First-principles data

Ag$_{4}$Zn$_{4}$Sn$_{3}$O$_{12}$ (No. 156); HSE06; computed E$_{gap}$: 1.8 eV
TiCoGe (No. 189); r2SCAN; computed E$_{gap}$: 0.0 eV
Al$_{4}$Sb$_{3}$As (No. 31); HSE06 with spin-orbit coupling; computed E$_{gap}$: 1.5 eV
thallium(I) orthovanadate (No. 173); DD-RSH-CAM with spin-orbit coupling; computed E$_{gap}$: 3.7 eV
CsLa$_{2}$AgSe$_{4}$ (No. 12); HSE06; computed E$_{gap}$: 0.7 eV
NaGdI$_{4}$ (No. 10); HSE06; computed E$_{gap}$: 3.4 eV
TaTeCl$_{3}$ (No. 13); r2SCAN; computed E$_{gap}$: 1.2 eV
Sr$_{2}$HfO$_{4}$ (No. 55); HSE06; computed E$_{gap}$: 5.0 eV